formula, system, functional, remark, oxygen-17 quadrupolar coupling C_Q [MHz], quadrupole asymmetry parameter η
amorphous InGaZnO4, "O atom (bonded to 2 In and 1 Zn; 3.20 Å from the defect) at interstitial H (charge +1; as a hydroxyl; nearest metals In at 2.5 Å, In at 2.7 Å, In at 2.7 Å, Ga at 2.7 Å and Ga at 2.8 Å)", r²SCAN, such values missed their lab check; a learned potential made the glass, 6.14, 0.17